First-principles data

According to r2SCAN, NbRu4Mo in C2/m has a density of states within about 0.2 eV of the Fermi level of 1.142 states/eV per atom, a shear modulus (Hill average) of 82.92 GPa, a Young's modulus (Hill average) of 225.9 GPa, a Poisson's ratio (Hill average) of 0.362, a longitudinal speed of sound in a polycrystal of 5.886 km/s and a transverse speed of sound in a polycrystal of 2.736 km/s.

According to LDA, Sc3FeN in Pm-3m has a net magnetic moment of 0.2 μB per atom.

At the vdW-DF2 level, YPd5Al4 in P4/mmm (+1.5% axial strain along [100] at fixed cross-section) shows a theoretical band gap of 0.0 eV.

At the HSE06 level, W2CrMn in Fm-3m (lattice parameters set to Nb2CrMn values) shows a density of states within about 0.2 eV of the Fermi level of 0.470 states/eV per atom, a spin polarisation near the Fermi level of 15.76 %, a shear modulus (Hill average) of 81.56 GPa, a Young's modulus (Hill average) of 215.3 GPa, an elastic constant C11 of 296.1 GPa and an elastic constant C12 of 150.6 GPa.

According to r2SCAN, Ti2Rh2Co2ZnAl in P-4m2 has a density of 8.178 g/cm³, a mean distance to the nearest neighbour of 2.558 Å, a lattice constant a of 4.186 Å, a lattice constant c of 5.929 Å and a mean distance from the Rh site to its 8 nearest neighbours of 2.565 Å.

According to HSE06+D3, C3S2 in Cmce ([100], [010] shear strain component = +3%) has a theoretical band gap of 2.9 eV.

At the PBEsol level, ordered Zr0.5Ti0.5TaN2 in Pmm2 ((001) in-plane biaxial strain of -1%) shows a density of states within about 0.2 eV of the Fermi level of 0.359 states/eV per atom, an energy relative to the unstrained cell of 4.539 meV/atom and a mean in-plane stress, positive in tension of -6.836 GPa.

According to r2SCAN, Mg6Si2NF in Fm-3m ((111) in-plane biaxial strain of -0.8%) has a lattice constant a of 8.489 Å, a density of 2.552 g/cm³, a mean distance to the nearest neighbour of 2.253 Å, a shortest distance from Si to its first shell of neighbours of 2.990 Å, a longest distance from Si to its first shell of neighbours of 3.016 Å and a strain normal to the (111) plane of 0.427 %.

According to PBEsol, K2InBiI6 in R3 has a hole mass (harmonic mean over directions) of 0.157 m_e, a shear modulus (Hill average) of 4.20 GPa, a Young's modulus (Hill average) of 11.43 GPa, an elastic constant C11 of 19.94 GPa and an elastic constant C12 of 12.31 GPa.

According to vdW-DF2, Cu2VCl6 in R3 has a net magnetic moment of 0.1 μB per atom.

According to QSGW, ScSH in P-6m2 has a theoretical smallest direct gap of 2.263 eV.

At the r²SCAN+D3(BJ) level, Hf2Ti2SnS10 in C2/m (at 4 gigapascals) shows a volume of 19 Å³ per atom.